Simulation summary

| Formula | Space group | System | Theory | Result |
|---|---|---|---|---|
| EuOs4B4 | P42/n | 151Eu Mössbauer spectrum | r2SCAN meta-GGA | Eu isomer shift relative to EuF₃ -6.5 mm/s; eQV_zz(Eu) 16.84 mm/s; principal component of the electric field gradient at the europium site 13.4 ×10²¹ V/m²; ηQ(Eu) 0.00 |
| Ba₂GaPt₄Sn₃ | #115 | - | r2SCAN meta-GGA | n(Ba 5p) per atom summed over filled states 6.0; DOS-weighted average of E − EF over occupied Ba 5p states -13.37 eV; n(Pt 5d) per atom summed over filled states 9.2; DOS-weighted average of E − EF over occupied Pt 5d states -3.22 eV; n(Ga 4s) per atom summed over filled states 1.4; DOS-weighted average of E − EF over occupied Ga 4s states -6.07 eV |
| Cs₂F₁₂Ni₃Rh | #166 | - | r²SCAN+U | magnetic moment at the Ni site 1.63 μ_B; magnetic moment at the Rh site -0.24 μ_B |
| Ba6Zn2Al | Immm | - | r2SCAN meta-GGA | intraband plasma frequency 1.42 eV; Fermi-surface rms average of vF 2.02 ×10⁵ m/s; electrical resistivity times electron MFP 55.9 ×10⁻¹⁶ Ω m²; lowest Drude plasma frequency 1.22 eV; largest principal value of ωp 1.53 eV; figure of merit ρλ along the optimal transport axis 50.7 ×10⁻¹⁶ Ω m² |
| Al₅Ni₃ | #15 | - | r2SCAN meta-GGA | N(EF) 0.22 per eV per atom |
| In₃Pt₂Y₃Zn | #189 | - | r2SCAN meta-GGA | principal component of the electric field gradient at the indium site -10.9 ×10²¹ V/m²; ηQ(In) 0.56; absolute value of the nuclear quadrupole coupling constant of indium 204 MHz; max. NQR freq. (In) 33.1 MHz |
| MgSi₃Y | #63 | - | r2SCAN meta-GGA | 4d-projected local density of states at the Fermi level per eV per yttrium atom 0.54; 3p-projected local density of states at the Fermi level per eV per silicon atom 0.32 |
| Bi₄InS₇ | #8 | - | r²SCAN+rVV10 | elastic stiffness C46 -2.4 GPa |